Calculated properties

rhombohedral AgAlSiO4 in R3c was studied in PBE0, where its calculated VBM–CBM gap equals 4.98 eV.

Within HSE06 hybrid DFT, monoclinic Li3Fe3OF7 in Cc is found to have a calculated VBM–CBM gap of 3.82 eV.

tetragonal YIn2Pb in P4/mmm was studied in r2SCAN meta-GGA, where its calculated VBM–CBM gap equals 0.00 eV.

Ag2HgSnSe2S2 in C2 was studied in G0W0 with spin-orbit coupling, where its calculated VBM–CBM gap equals 0.64 eV.